At the r2SCAN+SOC level, palladium replacing copper in RbCuTe3 (No. 15) (site fraction 1/6) shows a N(E) within ~0.4 eV of E_F of 0.356 states/eV per atom.

According to r²SCAN, the (11-20) surface of SrGaSi (P-6m2) (4.2 Å film) has a specific surface energy of 0.9 J/m².